clean Mo(110) surface, reaction HfCp(NMe2)3 → C11H22HfN3* + H* (by C-H scission; HfCp(NMe2)3 = (cyclopentadienyl)tris(dimethylamido)hafnium), 1.12 nm² surface unit cell by r²SCAN+rVV10 (remark: not checked against measurements) => reaction energy (from the separated reactants to the adsorbed products) -4.06 eV
the reaction CNH2* → NH2* + C* on Ru(10-15) by optB88-vdW//rev-vdW-DF2 (remark: not checked against measurements) => reaction energy (each species adsorbed separately) -0.61 eV